sodium scandium diphosphate (space group No. 14) was studied in DFT-HSE06, where its theoretical energy gap equals 7.1 eV. Within GW (G0W0 from r²SCAN), silver(II) triflate (space group No. 2) is found to have a theoretical energy gap of 2.3 eV. Within DFT-HSE06, BSeF (space group P21/m) is found to have a theoretical energy gap of 3.0 eV. Al2NbTi3C2 (space group No. 156) was studied in DFT-r2SCAN, where its theoretical energy gap equals 0.0 eV. hexagonal NiSe (space group P63/mmc) was studied in DFT-HSE06, where its theoretical energy gap equals 1.2 eV. Within DFT-HSE06, ScTm3K4Se8 (space group No. 166) (remark: 4f levels left out) is found to have a theoretical energy gap of 2.6 eV. Within DFT-HSE06, PdAgLi2F6 (space group No. 1) is found to have a theoretical energy gap of 2.3 eV. Within DFT-r2SCAN, YLa5 (space group No. 65) is found to have a theoretical energy gap of 0.0 eV. WU3Cs2O12 (space group No. 12) was studied in DFT-HSE06, where its theoretical energy gap equals 2.9 eV. Within DFT-HSE06, UTlBr5 (space group No. 15) is found to have a theoretical energy gap of 3.1 eV. Within DFT-r2SCAN, Ti5Nb2Mo5 (space group C2/m) is found to have a theoretical energy gap of 0.0 eV. LiVCl4 (space group P-1) was studied in DFT-HSE06, where its theoretical energy gap equals 2.7 eV. copper(II) hexafluoroantimonate (space group No. 2) was studied in DFT-HSE06, where its theoretical energy gap equals 4.7 eV. Within DFT-HSE06, ZnFe (space group No. 123) is found to have a theoretical energy gap of 0.0 eV. PtNiCa2O6 (space group No. 12) was studied in DFT-HSE06, where its theoretical energy gap equals 0.0 eV. Cs5OBrCl2 (space group Immm) was studied in DFT-HSE06, where its theoretical energy gap equals 1.9 eV. Ga2Sc (space group No. 141) was studied in DFT-r2SCAN, where its theoretical energy gap equals 0.0 eV. Within DFT-HSE06, Eu3CeO6 (space group No. 148) is found to have a theoretical energy gap of 0.0 eV. Within DFT-HSE06, MgCaGe2S6 (space group No. 15) is found to have a theoretical energy gap of 2.4 eV. Li2Cr(PO4)2 (space group Cc) was studied in DFT-HSE06, where its theoretical energy gap equals 1.9 eV. C8H8DyNO9 (space group No. 2) was studied in DFT-HSE06 (remark: 4f levels left out), where its theoretical energy gap equals 3.8 eV. Within DFT-r2SCAN, La2Mg16Al (space group R3m) is found to have a theoretical energy gap of 0.0 eV. CrSnO2 (space group R-3m) was studied in DFT-HSE06, where its theoretical energy gap equals 0.0 eV. WCr2MnO8 (space group No. 65) was studied in r²SCAN+U, where its theoretical energy gap equals 0.8 eV.